Simulation summary

Formula	Symmetry	System	Functional	Remark	Result	experiment
triclinic CuTiO3 (copper titanate)	P-1	-	r2SCAN meta-GGA	doubtful	orientationally averaged effective hole mass (harmonic average) 1.974 m_e	-
monoclinic CdHfSi2O7	C2	-	v2-sregTM	-	orientationally averaged effective hole mass (harmonic average) 2.212 m_e; optical transition energy (median) 10.58 eV	-
orthorhombic ordered Sn0.75Si0.25O2	C222	-	vdW-DF2	-	orientationally averaged effective hole mass (harmonic average) 3.602 m_e	-
triclinic C38H52N2O2	P-1	-	r2SCAN+D3(BJ)	-	orientationally averaged effective hole mass (harmonic average) 2.192 m_e	-
tetragonal Li2O (lithium oxide)	P4_2/mnm	-	DFT-LDA	-	orientationally averaged effective hole mass (harmonic average) 1.562 m_e; G_VRH 32.16 GPa; E_VRH 84.25 GPa; stiffness matrix element C11 82.11 GPa; stiffness matrix element C12 77.13 GPa	Li2O (Fm-3m): Young's modulus = 140 GPa (ceramic)
triclinic C6H2B2Cl2Te4	P-1	at 2 GPa	r2SCAN+D3(BJ)	doubtful	orientationally averaged effective hole mass (harmonic average) 1.063 m_e	-
hexagonal MoSe2 (molybdenum diselenide)	P-6m2	at 1.5 GPa	rev-vdW-DF2	-	orientationally averaged effective hole mass (harmonic average) 1.312 m_e; optical transition energy (median) 3.599 eV	MoSe2 (phase not stated): hole mass = 0.75 m_e (monolayer, spin-resolved, heavier of two spin-split valence bands)
wurtzite magnesium telluride	-	-4.5% uniaxial strain along [11-20]	MS0	-	orientationally averaged effective hole mass (harmonic average) 0.543 m_e; strain-induced change in total energy 9.279 meV per atom; uniaxial stress (tension positive) -1.965 GPa	-